{"formula": "trigonal Ba₂H₃Br", "sg": "P3̄m1", "xc": "r2SCAN, fully quasi-harmonic", "direction-averaged CLTE at room temperature (full QHA with r2SCAN) [ppm/K]": 28.2}
{"formula": "orthorhombic CoTb₂BaO₅", "sg": "Immm", "xc": "r²SCAN", "direction-averaged CLTE at room temperature (full QHA with r2SCAN) [ppm/K]": 11.7, "percentage of the positive CTE contribution offset by negative-Grüneisen modes at room temperature (r2SCAN) [%]": 5}
{"formula": "orthorhombic Tb₃Te₄Br", "sg": "Pnma", "xc": "r²SCAN", "direction-averaged CLTE at room temperature (full QHA with r2SCAN) [ppm/K]": 15.0, "percentage of the positive CTE contribution offset by negative-Grüneisen modes at room temperature (r2SCAN) [%]": 0.0, "min. directional CLTE (r2SCAN, 300 K) [ppm/K]": 6.4, "r2SCAN linear thermal expansion coefficient (LTEC) along the direction of maximum expansion at room temperature [ppm/K]": 21.7, "thermal expansion coefficient along the axis of lowest expansion at room temperature calculated with r2SCAN [ppm/K]": 6.4}
{"formula": "cubic LaNaS₂", "sg": "Fd3̄m", "xc": "r²SCAN", "direction-averaged CLTE at room temperature (full QHA with r2SCAN) [ppm/K]": 20.5, "percentage of the positive CTE contribution offset by negative-Grüneisen modes at room temperature (r2SCAN) [%]": 1}
{"formula": "orthorhombic AgCaSb", "sg": "Pnma", "xc": "r²SCAN", "direction-averaged CLTE at room temperature (full QHA with r2SCAN) [ppm/K]": 21.9, "magnitude of negative relative to positive mode contributions to the thermal expansion coefficient at room temperature (r2SCAN) [%]": 0.0}
{"formula": "antifluorite Be₂C", "xc": "r2SCAN, fully quasi-harmonic", "direction-averaged CLTE at room temperature (full QHA with r2SCAN) [ppm/K]": 7.4, "expt.": "linear thermal expansion coefficient 10.8 10⁻⁶/K (antifluorite, 311 to 1255 K)"}
{"formula": "orthorhombic Zn₃Tm", "sg": "Pnma", "xc": "r²SCAN", "direction-averaged CLTE at room temperature (full QHA with r2SCAN) [ppm/K]": 17.1, "percentage of the positive CTE contribution offset by negative-Grüneisen modes at room temperature (r2SCAN) [%]": 0.0, "product of the modulus of elasticity E and the squared mean coefficient of linear thermal expansion at room temperature from r²SCAN [J/(m³ K²)]": 30.7}
{"formula": "orthorhombic Al₉Os₃Th₂", "sg": "Cmcm", "xc": "r²SCAN", "direction-averaged CLTE at room temperature (full QHA with r2SCAN) [ppm/K]": 8.3, "percentage of the positive CTE contribution offset by negative-Grüneisen modes at room temperature (r2SCAN) [%]": 0.0}
{"formula": "trigonal Li₃Br₂Cl", "sg": "P3̄m1", "xc": "r2SCAN, fully quasi-harmonic", "direction-averaged CLTE at room temperature (full QHA with r2SCAN) [ppm/K]": 94.7}
{"formula": "SrBrCl", "sg": "P-62m", "xc": "r2SCAN, fully quasi-harmonic", "direction-averaged CLTE at room temperature (full QHA with r2SCAN) [ppm/K]": 32.3}
{"formula": "hexagonal GdF₃", "sg": "P6₃/m", "xc": "r²SCAN", "direction-averaged CLTE at room temperature (full QHA with r2SCAN) [ppm/K]": 13.3, "percentage of the positive CTE contribution offset by negative-Grüneisen modes at room temperature (r2SCAN) [%]": 0.0}
{"formula": "orthorhombic MoP₃", "sg": "Pnma", "xc": "r²SCAN", "direction-averaged CLTE at room temperature (full QHA with r2SCAN) [ppm/K]": 6.2, "percentage of the positive CTE contribution offset by negative-Grüneisen modes at room temperature (r2SCAN) [%]": 0.0}